DFT results

With DFT-r2SCAN, we obtain for monoclinic LiRuSe2 (space group Cm) an E_form of -0.62 eV per atom.
Calculations on perovskite SrHfS3 (space group Pnma) with r2SCAN+rVV10 yield an E_form of -2.11 eV per atom.
Calculations on triclinic NaAgI2O6 (space group P-1) with a learned potential, on a structure that the potential relaxed and DFT didn't yield a volume after relaxation with a machine-learning interatomic potential instead of DFT of 17.86 Å³/atom, an E_f (MLIP energy and geometry, not DFT-relaxed) of -0.589 eV per atom and a MLIP energy above competing phases (MLIP-relaxed structure, no DFT relaxation) of 90 meV atom⁻¹.
Calculations on fluorite-type silica (space group Fm-3m) with DFT-PBE yield a mass per unit volume of 4.15 g/cm^3, an energy above the lowest-energy combination of other phases of 1279 meV atom⁻¹ and a cohesive energy of 5.11 eV per atom. In the lab, SiO2 (amorphous, silica glass) shows a density of 2.21 g/cm³. In the lab, SiO2 (α) shows a cohesive energy of 1851 kJ/mol (0 K, from formation enthalpies).
Calculations on rhombohedral lithium hexafluoroantimonate (space group R-3) with DFT-r2SCAN yield a mass per unit volume of 3.96 g/cm^3, an energy above the lowest-energy combination of other phases of -151 meV atom⁻¹ and a cohesive energy of 3.92 eV per atom.
With DFT-r2SCAN, we obtain for monoclinic Pb2CdRuO6 (space group C2/m) a net magnetization of 0.20 μB/atom.
With DFT-r2SCAN, we obtain for tetragonal HoThAsSe (space group P4/mmm) a G-modulus of 45.7 GPa and a Young's modulus of elasticity of 119 GPa.
With DFT-r2SCAN, we obtain for orthorhombic La3O3(BO3) (space group Amm2) an E_form of -3.45 eV per atom.
With DFT-r2SCAN, we obtain for hexagonal RbCo5In6 (space group P6/mmm) a net magnetization of 0.69 μB/atom.
Calculations on EuGa2 (space group Imma) with DFT-r2SCAN yield a largest local moment of 6.83 μ_B, a magnetisation μ_0M of 1.26 T, an absolute value of the spin polarization at E_F of 71 % and an energy change from FM to the most stable non-FM ordering of 16 meV per magnetic atom.
With DFT-r2SCAN, we obtain for tetragonal Pt2CuGa4 (space group P4/mmm) an E_form of -0.46 eV per atom.
With DFT-r2SCAN, we obtain for hexagonal Mn2Cu3Ge3 (space group P6_3/mcm) a mass per unit volume of 7.08 g/cm^3, a cohesive energy of 3.68 eV per atom and a N(E_F) of 0.30 per eV per atom.
With r2SCAN+rVV10, we obtain for tetragonal GdOI (space group P4/nmm) a mean atomic volume of 24.1 Å³/atom.
With DFT-HSE06, we obtain for orthorhombic Na2NiS2 (space group Ibam) a computed minimum direct band gap of 2.22 eV.
Calculations on trigonal LaAlTeO6 (space group P312) with DFT-HSE06 yield an E_form of -2.45 eV per atom.
Calculations on orthorhombic Gd2NF3 (space group Pmc2_1) with DFT-r2SCAN (remark: the magnetic order is undecided) yield a net magnetization of 0.00 μB/atom.
With DFT-r2SCAN, we obtain for orthorhombic IrSbTe (space group Pca2_1) a mean atomic volume of 22.4 Å³/atom.
Calculations on tetragonal Ca2Os2Si2B (space group I4/mmm) with DFT-r2SCAN yield an E_form of -0.44 eV per atom.
With DFT-r2SCAN, we obtain for hollandite KV4O8 a mass per unit volume of 4.28 g/cm^3, an energy above the lowest-energy combination of other phases of 12 meV atom⁻¹, a cohesive energy of 5.87 eV per atom and a N(E_F) of 0.36 per eV per atom.
With DFT-PBE, we obtain for VB2 (space group P63/mmc) a G-modulus of 232 GPa and a Young's modulus of elasticity of 539 GPa. In the lab, VB2 (P6/mmm) shows a Young's modulus of 510 GPa.
Calculations on Tl4U3O11 (space group C2/m) (no spin) with DFT-r2SCAN yield a mean atomic volume of 18.1 Å³/atom.
With DFT-HSE06, we obtain for tetragonal beryllium silicon nitride (space group P-4m2) a computed E_gap of 4.72 eV.
Calculations on monoclinic SrCo3O6 (space group C2/m) with DFT-r2SCAN yield an E_form of -1.74 eV per atom.
Calculations on orthorhombic barium cerate (space group Cmcm) with DFT-r2SCAN yield a G-modulus of 41 GPa and a Young's modulus of elasticity of 107 GPa.